Computed values

| formula | space group | theory | remark | result |
|---|---|---|---|---|
| AlFeLa$_2$O$_6$ | R$\bar{3}$, #148 | r2SCAN+U | - | electron mass (in the ab plane) 4.2 m_e; electron mass (along c) 3.5 m_e |
| B$_2$BaO$_6$Sr$_2$ | C2/m, #12 | r2SCAN | - | elastic constant (C44) 18.6 GPa; elastic constant (C55) 49.0 GPa; elastic constant (C66) 24.2 GPa; elastic constant (C15) 38.1 GPa; elastic constant (C25) 5.9 GPa; elastic constant (C35) 6.0 GPa |
| Ga$_2$InMg$_3$ | P4/mmm, #123 | r2SCAN | - | states at the Fermi level 0.34 per eV per atom |
| AgNi$_2$Zn$_9$ | P4/mmm, #123 | r2SCAN | - | wavelength (dip in reflectance) 550 nm; reflectance (dip in reflectance) 58 % |
| C$_6$H$_2$CdN$_2$O$_4$ | P2$_1$/c, #14 | r2SCAN+rVV10 | - | electron effective mass 4.60 m_e |
| Ca$_2$H$_5$Rh | I4mm, #107 | r2SCAN | - | gap slope with pressure 6.2 meV/GPa; computed gap slope with log volume -0.33 eV; computed least direct gap slope with log volume -0.33 eV; hydrostatic bulk modulus 53.2 GPa |
| Hf2TiFe2Pd2As4 | Pm | r2SCAN | - | sizes of spin moments (with spin-orbit coupling, Ti) 0.24 μB; sizes of spin moments (with spin-orbit coupling, Fe) 2.47 μB; net spin moment (with spin-orbit coupling) 4.11 μB per formula unit |
| Hf$_2$O$_5$Pr$_2$S$_2$ | I4/mmm, #139 | r2SCAN | 4f levels left out | energy above hull 0.0 meV/atom; density 6.75 g/cm³; formation energy with spin-orbit coupling -3.378 eV/atom |